Relaxed structures from a DFT study of the reaction O-H* + ZnMe2 → O-ZnMe* + CH4 (first ligand exchange) on hydroxylated rutile SnO2(110), with 4.7 terminal OH and 4.7 bridging OH per nm²

They can include metastable forms and reference structures, such as a clean host or a free molecule. Learned potentials proposed many of the starting structures, and made any amorphous part.

A slab (CH26O108Sn48Zn), relaxed in r2SCAN+rVV10 with the first 90 atoms held:
184
Lattice="11.7086 0 0 4.0184 10.9974 0 0 0 30" pbc="T T F"
H 0.828 0.143 6.003
H 3.453 1.976 6.006
H 6.062 3.806 6
H 8.692 5.643 6.003
H 11.317 7.475 6.007
H 13.927 9.304 6.001
O 2.922 1.295 6.444
O 5.537 3.125 6.444
O 8.164 4.962 6.444
O 10.786 6.794 6.445
O 13.402 8.622 6.445
O 4.319 10.459 6.444
H 6.565 1.755 6.693
H 9.187 3.588 6.692
H 11.807 5.422 6.694
H 2.718 7.256 6.695
H 5.341 9.089 6.694
H 7.963 10.921 6.693
O 7.095 1.01 7.107
O 9.716 2.843 7.107
O 12.337 4.676 7.109
O 3.249 6.51 7.108
O 5.871 8.343 7.108
O 8.492 10.176 7.108
O 9.669 0.12 8.24
O 12.29 1.953 8.241
O 3.202 3.786 8.242
O 5.824 5.619 8.24
O 8.445 7.452 8.241
O 11.066 9.284 8.242
Sn 2.659 1.777 8.392
Sn 5.279 3.61 8.392
Sn 7.901 5.443 8.391
Sn 10.522 7.275 8.392
Sn 13.143 9.109 8.392
Sn 4.056 10.942 8.392
Sn 8.5 1.793 8.464
Sn 11.122 3.626 8.466
Sn 2.034 5.459 8.466
Sn 4.655 7.292 8.465
Sn 7.277 9.125 8.466
Sn 9.898 10.958 8.466
O 4.719 1.633 8.638
O 7.339 3.466 8.635
O 9.961 5.299 8.638
O 12.582 7.132 8.639
O 3.494 8.965 8.635
O 6.116 10.798 8.637
O 7.262 0.776 9.745
O 9.883 2.609 9.745
O 12.504 4.442 9.746
O 3.417 6.274 9.745
O 6.038 8.107 9.745
O 8.659 9.94 9.746
O 11.658 0.071 10.449
O 2.571 1.904 10.45
O 5.192 3.738 10.449
O 7.813 5.571 10.449
O 10.434 7.403 10.45
O 13.055 9.236 10.45
Sn 1.314 0.911 11.747
O 5.114 1.058 11.712
Sn 3.936 2.744 11.747
O 7.735 2.891 11.712
Sn 6.556 4.577 11.747
O 10.356 4.724 11.713
Sn 9.178 6.41 11.747
O 12.977 6.557 11.713
Sn 11.799 8.243 11.747
O 3.89 8.39 11.713
Sn 14.42 10.076 11.748
O 6.511 10.223 11.714
Sn 7.173 0.905 11.802
Sn 9.794 2.737 11.802
Sn 12.415 4.57 11.802
Sn 3.328 6.403 11.802
Sn 5.949 8.236 11.802
Sn 8.57 10.069 11.803
O 9.226 0.759 11.857
O 11.847 2.592 11.857
O 2.76 4.425 11.857
O 5.381 6.258 11.858
O 8.002 8.091 11.858
O 10.623 9.924 11.857
O 2.657 1.782 13.054
O 5.278 3.615 13.054
O 7.899 5.448 13.054
O 10.52 7.281 13.055
O 13.141 9.114 13.055
O 4.054 10.947 13.054
O 7.121 0.977 13.847
O 9.743 2.811 13.847
O 12.365 4.645 13.849
O 3.278 6.468 13.848
O 5.9 8.304 13.845
O 8.526 10.139 13.847
O 9.641 0.165 15.042
O 12.263 2 15.038
O 5.796 5.663 15.047
O 8.419 7.496 15.046
Sn 11.696 0.02 15.097
Sn 2.604 1.849 15.108
Sn 5.227 3.683 15.1
O 3.173 3.828 15.057
Sn 7.85 5.517 15.1
Sn 4.619 7.343 15.148
Sn 10.473 7.351 15.1
Sn 7.244 9.177 15.145
Sn 13.095 9.186 15.103
O 11.041 9.33 15.053
Sn 5.845 0.014 15.155
O 4.663 1.698 15.192
Sn 8.466 1.846 15.154
O 7.286 3.532 15.191
Sn 11.088 3.679 15.154
O 9.908 5.365 15.191
Sn 13.708 5.512 15.159
O 12.532 7.199 15.19
O 3.444 9.028 15.183
O 6.066 10.86 15.182
O 5.985 8.186 16.444
O 7.204 0.857 16.45
O 9.831 2.686 16.452
O 12.451 4.521 16.452
O 3.366 6.358 16.458
O 8.598 10.019 16.452
O 11.62 0.136 17.139
O 2.508 1.95 17.173
O 5.136 3.806 17.157
O 7.759 5.646 17.156
O 10.391 7.475 17.155
O 13.029 9.305 17.161
O 5.056 1.116 18.267
O 7.685 2.957 18.267
O 10.304 4.785 18.268
O 12.931 6.62 18.268
O 3.862 8.45 18.316
O 6.462 10.266 18.328
Sn 3.892 2.786 18.434
Sn 6.523 4.619 18.433
Sn 9.151 6.455 18.431
Sn 11.775 8.296 18.432
Sn 14.402 10.144 18.445
Sn 1.257 0.942 18.474
Sn 7.118 0.981 18.507
Sn 9.748 2.804 18.511
Sn 12.365 4.644 18.509
Sn 3.281 6.474 18.519
Sn 5.909 8.299 18.488
Sn 8.528 10.135 18.508
O 9.182 0.806 18.645
O 10.603 9.965 18.646
O 11.823 2.646 18.657
O 2.734 4.465 18.661
O 5.361 6.294 18.672
O 7.985 8.126 18.651
O 2.687 1.74 19.814
O 5.303 3.571 19.792
O 7.926 5.412 19.797
O 10.552 7.247 19.792
O 13.175 9.074 19.801
O 4.051 10.924 19.767
H 3.222 1.004 20.225
H 5.833 2.824 20.203
H 8.456 4.665 20.208
H 11.083 6.504 20.207
H 13.694 8.315 20.203
O 6.85 1.453 20.457
O 9.486 3.29 20.46
O 12.109 5.131 20.459
O 3.003 6.943 20.471
O 5.772 8.567 20.532
O 8.319 10.615 20.468
H 6.302 0.774 20.878
H 8.968 2.605 20.905
H 11.579 4.451 20.899
H 2.441 6.275 20.891
H 7.897 9.888 20.944
H 5.615 7.712 20.955
Zn 4.432 9.862 21.324
C 3.904 9.784 23.172
H 14.541 9.963 23.26
H 4.132 8.807 23.599
H 4.426 10.547 23.752

A slab (CH26O108Sn48Zn), relaxed in r2SCAN+rVV10 with the first 90 atoms held:
184
Lattice="11.7086 0 0 4.0184 10.9974 0 0 0 30" pbc="T T F"
H 0.828 0.143 6.003
H 3.453 1.976 6.006
H 6.062 3.806 6
H 8.692 5.643 6.003
H 11.317 7.475 6.007
H 13.927 9.304 6.001
O 2.922 1.295 6.444
O 5.537 3.125 6.444
O 8.164 4.962 6.444
O 10.786 6.794 6.445
O 13.402 8.622 6.445
O 4.319 10.459 6.444
H 6.565 1.755 6.693
H 9.187 3.588 6.692
H 11.807 5.422 6.694
H 2.718 7.256 6.695
H 5.341 9.089 6.694
H 7.963 10.921 6.693
O 7.095 1.01 7.107
O 9.716 2.843 7.107
O 12.337 4.676 7.109
O 3.249 6.51 7.108
O 5.871 8.343 7.108
O 8.492 10.176 7.108
O 9.669 0.12 8.24
O 12.29 1.953 8.241
O 3.202 3.786 8.242
O 5.824 5.619 8.24
O 8.445 7.452 8.241
O 11.066 9.284 8.242
Sn 2.659 1.777 8.392
Sn 5.279 3.61 8.392
Sn 7.901 5.443 8.391
Sn 10.522 7.275 8.392
Sn 13.143 9.109 8.392
Sn 4.056 10.942 8.392
Sn 8.5 1.793 8.464
Sn 11.122 3.626 8.466
Sn 2.034 5.459 8.466
Sn 4.655 7.292 8.465
Sn 7.277 9.125 8.466
Sn 9.898 10.958 8.466
O 4.719 1.633 8.638
O 7.339 3.466 8.635
O 9.961 5.299 8.638
O 12.582 7.132 8.639
O 3.494 8.965 8.635
O 6.116 10.798 8.637
O 7.262 0.776 9.745
O 9.883 2.609 9.745
O 12.504 4.442 9.746
O 3.417 6.274 9.745
O 6.038 8.107 9.745
O 8.659 9.94 9.746
O 11.658 0.071 10.449
O 2.571 1.904 10.45
O 5.192 3.738 10.449
O 7.813 5.571 10.449
O 10.434 7.403 10.45
O 13.055 9.236 10.45
Sn 1.314 0.911 11.747
O 5.114 1.058 11.712
Sn 3.936 2.744 11.747
O 7.735 2.891 11.712
Sn 6.556 4.577 11.747
O 10.356 4.724 11.713
Sn 9.178 6.41 11.747
O 12.977 6.557 11.713
Sn 11.799 8.243 11.747
O 3.89 8.39 11.713
Sn 14.42 10.076 11.748
O 6.511 10.223 11.714
Sn 7.173 0.905 11.802
Sn 9.794 2.737 11.802
Sn 12.415 4.57 11.802
Sn 3.328 6.403 11.802
Sn 5.949 8.236 11.802
Sn 8.57 10.069 11.803
O 9.226 0.759 11.857
O 11.847 2.592 11.857
O 2.76 4.425 11.857
O 5.381 6.258 11.858
O 8.002 8.091 11.858
O 10.623 9.924 11.857
O 2.657 1.782 13.054
O 5.278 3.615 13.054
O 7.899 5.448 13.054
O 10.52 7.281 13.055
O 13.141 9.114 13.055
O 4.054 10.947 13.054
O 7.129 0.974 13.848
O 9.741 2.809 13.848
O 12.364 4.643 13.848
O 3.277 6.476 13.847
O 5.9 8.302 13.846
O 8.523 10.137 13.846
O 12.261 1.998 15.039
O 3.177 3.832 15.042
O 8.418 7.496 15.049
O 11.041 9.33 15.047
Sn 5.848 0.013 15.147
Sn 11.698 0.022 15.107
O 9.643 0.166 15.057
Sn 2.607 1.851 15.096
Sn 5.226 3.682 15.105
Sn 7.849 5.516 15.1
O 5.794 5.66 15.054
Sn 10.472 7.35 15.1
Sn 7.241 9.177 15.149
Sn 13.095 9.184 15.101
O 4.669 1.696 15.185
Sn 8.465 1.846 15.158
O 7.285 3.53 15.191
Sn 11.087 3.678 15.154
O 9.908 5.365 15.19
Sn 13.708 5.511 15.155
O 12.531 7.198 15.189
Sn 4.62 7.344 15.152
O 3.444 9.032 15.192
O 6.065 10.859 15.178
O 5.985 8.186 16.449
O 8.607 10.023 16.446
O 7.198 0.855 16.459
O 9.824 2.689 16.452
O 12.451 4.518 16.451
O 3.363 6.358 16.451
O 2.53 1.963 17.136
O 11.636 0.144 17.17
O 5.138 3.783 17.169
O 7.761 5.632 17.155
O 10.385 7.48 17.156
O 13.011 9.309 17.158
O 7.676 2.945 18.277
O 10.307 4.786 18.265
O 12.924 6.62 18.268
O 3.849 8.455 18.28
O 6.476 10.276 18.291
O 5.063 1.1 18.36
Sn 6.518 4.62 18.435
Sn 9.148 6.45 18.43
Sn 11.771 8.289 18.437
Sn 14.399 10.13 18.432
Sn 1.308 0.974 18.468
Sn 7.13 0.968 18.518
Sn 3.875 2.785 18.45
Sn 9.743 2.81 18.509
Sn 12.37 4.636 18.511
Sn 3.276 6.48 18.509
Sn 5.905 8.3 18.503
Sn 8.524 10.125 18.493
O 11.808 2.635 18.65
O 2.736 4.486 18.643
O 7.98 8.118 18.64
O 9.207 0.798 18.651
O 5.355 6.296 18.656
O 10.599 9.959 18.669
O 2.67 1.783 19.765
O 5.298 3.584 19.811
O 7.926 5.405 19.791
O 10.549 7.24 19.794
O 13.177 9.08 19.794
O 4.09 10.903 19.81
H 5.824 2.862 20.245
H 8.458 4.659 20.203
H 11.079 6.495 20.206
H 13.707 8.335 20.208
H 4.614 10.157 20.216
O 6.935 1.448 20.482
O 9.474 3.286 20.459
O 12.107 5.119 20.46
O 3.021 6.959 20.46
O 5.69 8.764 20.468
O 8.285 10.325 20.53
H 7.727 9.589 20.831
H 8.911 2.615 20.872
H 11.576 4.438 20.897
H 2.494 6.276 20.899
H 5.17 8.08 20.914
H 6.663 0.69 21.014
Zn 3.562 1.035 21.31
C 3.885 1.654 23.104
H 4.491 2.561 23.079
H 2.939 1.893 23.593
H 4.404 0.902 23.699

A slab (CH26O108Sn48Zn), relaxed in r2SCAN+rVV10 with the first 90 atoms held:
184
Lattice="11.7086 0 0 4.0184 10.9974 0 0 0 30" pbc="T T F"
H 0.828 0.143 6.003
H 3.453 1.976 6.006
H 6.062 3.806 6
H 8.692 5.643 6.003
H 11.317 7.475 6.007
H 13.927 9.304 6.001
O 2.922 1.295 6.444
O 5.537 3.125 6.444
O 8.164 4.962 6.444
O 10.786 6.794 6.445
O 13.402 8.622 6.445
O 4.319 10.459 6.444
H 6.565 1.755 6.693
H 9.187 3.588 6.692
H 11.807 5.422 6.694
H 2.718 7.256 6.695
H 5.341 9.089 6.694
H 7.963 10.921 6.693
O 7.095 1.01 7.107
O 9.716 2.843 7.107
O 12.337 4.676 7.109
O 3.249 6.51 7.108
O 5.871 8.343 7.108
O 8.492 10.176 7.108
O 9.669 0.12 8.24
O 12.29 1.953 8.241
O 3.202 3.786 8.242
O 5.824 5.618 8.24
O 8.445 7.452 8.241
O 11.066 9.284 8.242
Sn 2.659 1.777 8.392
Sn 5.279 3.61 8.392
Sn 7.901 5.443 8.391
Sn 10.522 7.275 8.392
Sn 13.143 9.109 8.392
Sn 4.056 10.942 8.392
Sn 8.5 1.793 8.464
Sn 11.122 3.626 8.466
Sn 2.034 5.459 8.466
Sn 4.655 7.292 8.465
Sn 7.277 9.125 8.466
Sn 9.898 10.958 8.466
O 4.719 1.633 8.638
O 7.339 3.466 8.635
O 9.961 5.299 8.638
O 12.582 7.132 8.638
O 3.494 8.965 8.635
O 6.116 10.798 8.637
O 7.262 0.776 9.745
O 9.883 2.609 9.745
O 12.504 4.442 9.746
O 3.417 6.274 9.746
O 6.038 8.107 9.745
O 8.659 9.94 9.746
O 11.658 0.071 10.449
O 2.571 1.904 10.45
O 5.192 3.738 10.449
O 7.813 5.57 10.449
O 10.434 7.403 10.45
O 13.056 9.236 10.45
Sn 1.314 0.911 11.747
O 5.114 1.058 11.712
Sn 3.936 2.744 11.747
O 7.735 2.891 11.712
Sn 6.556 4.577 11.747
O 10.356 4.724 11.713
Sn 9.178 6.41 11.747
O 12.977 6.557 11.713
Sn 11.799 8.243 11.747
O 3.89 8.39 11.713
Sn 14.42 10.076 11.748
O 6.511 10.223 11.714
Sn 7.173 0.904 11.802
Sn 9.794 2.737 11.802
Sn 12.415 4.57 11.802
Sn 3.328 6.403 11.802
Sn 5.949 8.236 11.802
Sn 8.57 10.069 11.802
O 9.226 0.759 11.857
O 11.847 2.592 11.857
O 2.76 4.425 11.858
O 5.381 6.258 11.858
O 8.002 8.091 11.858
O 10.623 9.924 11.857
O 2.657 1.782 13.054
O 5.278 3.615 13.054
O 7.899 5.448 13.054
O 10.52 7.28 13.054
O 13.141 9.114 13.054
O 4.054 10.947 13.054
O 7.122 0.977 13.847
O 9.743 2.81 13.847
O 12.366 4.644 13.848
O 3.278 6.469 13.848
O 5.901 8.303 13.845
O 8.525 10.138 13.846
O 9.641 0.165 15.041
O 12.264 1.999 15.039
O 5.796 5.663 15.047
O 8.419 7.496 15.046
Sn 11.696 0.019 15.098
Sn 2.604 1.849 15.108
Sn 5.227 3.683 15.1
O 3.173 3.828 15.056
Sn 7.85 5.517 15.099
Sn 4.62 7.343 15.149
Sn 10.473 7.351 15.099
Sn 7.245 9.177 15.145
Sn 13.095 9.185 15.103
O 11.041 9.33 15.053
Sn 5.844 0.014 15.155
O 4.663 1.697 15.191
Sn 8.466 1.846 15.154
O 7.287 3.531 15.19
Sn 11.088 3.678 15.153
O 9.909 5.365 15.19
Sn 13.709 5.512 15.158
O 12.532 7.199 15.189
O 3.445 9.027 15.183
O 6.067 10.86 15.183
O 7.204 0.856 16.449
O 5.985 8.187 16.445
O 9.831 2.686 16.451
O 12.451 4.52 16.451
O 3.366 6.358 16.457
O 8.599 10.02 16.452
O 11.62 0.135 17.14
O 2.51 1.95 17.172
O 5.137 3.806 17.156
O 7.76 5.645 17.155
O 10.392 7.475 17.155
O 13.03 9.305 17.163
O 5.057 1.116 18.27
O 7.685 2.956 18.264
O 10.304 4.785 18.269
O 12.931 6.62 18.267
O 3.861 8.449 18.314
O 6.462 10.266 18.331
Sn 3.893 2.787 18.434
Sn 6.524 4.619 18.432
Sn 9.151 6.455 18.431
Sn 11.776 8.296 18.432
Sn 14.404 10.142 18.449
Sn 1.257 0.943 18.47
Sn 7.119 0.98 18.506
Sn 9.748 2.803 18.511
Sn 12.365 4.644 18.508
Sn 3.281 6.473 18.517
Sn 5.908 8.299 18.49
Sn 8.529 10.134 18.509
O 9.183 0.805 18.64
O 10.604 9.965 18.646
O 11.823 2.647 18.657
O 2.733 4.464 18.658
O 5.361 6.294 18.669
O 7.985 8.126 18.651
O 2.687 1.74 19.813
O 5.303 3.572 19.791
O 7.927 5.411 19.795
O 10.553 7.247 19.791
O 13.176 9.074 19.803
O 4.054 10.929 19.767
H 3.222 1.004 20.224
H 5.834 2.826 20.203
H 8.457 4.664 20.206
H 11.084 6.503 20.206
H 13.696 8.316 20.205
O 6.856 1.455 20.457
O 9.479 3.286 20.459
O 12.112 5.132 20.459
O 3.004 6.933 20.471
O 5.769 8.565 20.531
O 8.319 10.611 20.47
H 6.311 0.776 20.881
H 8.944 2.606 20.893
H 11.585 4.451 20.902
H 2.438 6.263 20.883
H 7.904 9.881 20.947
H 5.579 7.714 20.95
Zn 4.504 9.93 21.342
C 4.131 9.911 23.227
H 3.669 8.96 23.497
H 15.162 10.718 23.504
H 5.052 10.018 23.801

A slab (CH26O108Sn48Zn), relaxed in r2SCAN+rVV10 with the first 90 atoms held:
184
Lattice="11.7086 0 0 4.0184 10.9974 0 0 0 30" pbc="T T F"
H 0.828 0.143 6.003
H 3.453 1.976 6.006
H 6.062 3.806 6
H 8.692 5.643 6.003
H 11.317 7.475 6.007
H 13.927 9.304 6.001
O 2.922 1.295 6.444
O 5.537 3.125 6.444
O 8.164 4.962 6.444
O 10.786 6.794 6.445
O 13.402 8.622 6.445
O 4.319 10.459 6.444
H 6.565 1.755 6.693
H 9.187 3.588 6.692
H 11.807 5.422 6.694
H 2.718 7.256 6.695
H 5.341 9.089 6.694
H 7.963 10.921 6.693
O 7.095 1.01 7.107
O 9.716 2.843 7.107
O 12.337 4.676 7.109
O 3.249 6.51 7.108
O 5.871 8.343 7.108
O 8.492 10.176 7.108
O 9.669 0.12 8.24
O 12.29 1.953 8.241
O 3.202 3.786 8.242
O 5.824 5.618 8.24
O 8.445 7.452 8.241
O 11.066 9.284 8.242
Sn 2.659 1.777 8.392
Sn 5.279 3.61 8.392
Sn 7.901 5.443 8.391
Sn 10.522 7.275 8.392
Sn 13.143 9.109 8.392
Sn 4.056 10.942 8.392
Sn 8.5 1.793 8.464
Sn 11.122 3.626 8.466
Sn 2.034 5.459 8.466
Sn 4.655 7.292 8.465
Sn 7.277 9.125 8.466
Sn 9.898 10.958 8.466
O 4.719 1.633 8.638
O 7.339 3.466 8.635
O 9.961 5.299 8.638
O 12.582 7.132 8.638
O 3.494 8.965 8.635
O 6.116 10.798 8.637
O 7.262 0.776 9.745
O 9.883 2.609 9.745
O 12.504 4.442 9.746
O 3.417 6.274 9.746
O 6.038 8.107 9.745
O 8.659 9.94 9.746
O 11.658 0.071 10.449
O 2.571 1.904 10.45
O 5.192 3.738 10.449
O 7.813 5.57 10.449
O 10.434 7.403 10.45
O 13.056 9.236 10.45
Sn 1.314 0.911 11.747
O 5.114 1.058 11.712
Sn 3.936 2.744 11.747
O 7.735 2.891 11.712
Sn 6.556 4.577 11.747
O 10.356 4.724 11.713
Sn 9.178 6.41 11.747
O 12.977 6.557 11.713
Sn 11.799 8.243 11.747
O 3.89 8.39 11.713
Sn 14.42 10.076 11.748
O 6.511 10.223 11.714
Sn 7.173 0.904 11.802
Sn 9.794 2.737 11.802
Sn 12.415 4.57 11.802
Sn 3.328 6.403 11.802
Sn 5.949 8.236 11.802
Sn 8.57 10.069 11.802
O 9.226 0.759 11.857
O 11.847 2.592 11.857
O 2.76 4.425 11.858
O 5.381 6.258 11.858
O 8.002 8.091 11.858
O 10.623 9.924 11.857
O 2.657 1.782 13.054
O 5.278 3.615 13.054
O 7.899 5.448 13.054
O 10.52 7.28 13.054
O 13.141 9.114 13.054
O 4.054 10.947 13.054
O 7.129 0.974 13.848
O 9.742 2.809 13.848
O 12.365 4.643 13.848
O 3.277 6.476 13.847
O 5.901 8.302 13.846
O 8.523 10.137 13.846
O 12.261 1.998 15.039
O 3.177 3.832 15.042
O 8.418 7.496 15.049
O 11.041 9.329 15.046
Sn 5.848 0.013 15.146
Sn 11.698 0.022 15.107
O 9.643 0.166 15.057
Sn 2.608 1.851 15.096
Sn 5.227 3.682 15.105
Sn 7.849 5.516 15.099
O 5.794 5.66 15.054
Sn 10.472 7.35 15.1
Sn 7.242 9.177 15.149
Sn 13.095 9.183 15.1
O 4.669 1.695 15.185
Sn 8.465 1.846 15.158
O 7.285 3.529 15.19
Sn 11.087 3.678 15.154
O 9.908 5.365 15.19
Sn 13.709 5.511 15.155
O 12.531 7.198 15.189
Sn 4.62 7.344 15.152
O 3.445 9.032 15.191
O 6.066 10.859 15.178
O 5.985 8.186 16.449
O 8.608 10.023 16.447
O 7.198 0.855 16.458
O 9.825 2.689 16.452
O 12.452 4.518 16.451
O 3.363 6.358 16.451
O 2.53 1.963 17.137
O 11.636 0.144 17.169
O 5.138 3.782 17.169
O 7.762 5.632 17.155
O 10.385 7.48 17.155
O 13.012 9.308 17.158
O 7.677 2.945 18.276
O 10.308 4.786 18.265
O 12.924 6.62 18.268
O 3.849 8.455 18.278
O 6.476 10.277 18.29
O 5.064 1.1 18.361
Sn 6.518 4.62 18.435
Sn 9.148 6.45 18.43
Sn 11.771 8.289 18.436
Sn 14.399 10.13 18.432
Sn 1.308 0.974 18.466
Sn 7.131 0.968 18.517
Sn 3.876 2.785 18.451
Sn 9.743 2.81 18.509
Sn 12.37 4.636 18.51
Sn 3.276 6.481 18.508
Sn 5.905 8.3 18.503
Sn 8.524 10.125 18.494
O 11.809 2.635 18.65
O 2.736 4.486 18.643
O 7.98 8.118 18.641
O 9.207 0.798 18.65
O 5.355 6.296 18.656
O 10.6 9.96 18.67
O 2.669 1.783 19.765
O 5.3 3.583 19.811
O 7.927 5.405 19.791
O 10.55 7.239 19.793
O 13.177 9.082 19.793
O 4.09 10.903 19.809
H 5.827 2.859 20.242
H 8.459 4.659 20.203
H 11.08 6.494 20.205
H 13.707 8.337 20.208
H 4.614 10.156 20.215
O 6.938 1.453 20.481
O 9.474 3.286 20.458
O 12.109 5.12 20.459
O 3.022 6.961 20.46
O 5.687 8.763 20.468
O 8.285 10.325 20.529
H 7.738 9.581 20.831
H 8.911 2.614 20.871
H 11.582 4.439 20.9
H 2.49 6.281 20.897
H 5.16 8.081 20.91
H 6.654 0.701 21.014
Zn 3.532 1.025 21.316
C 3.85 1.599 23.125
H 4.363 2.562 23.122
H 4.463 0.877 23.665
H 2.905 1.723 23.656
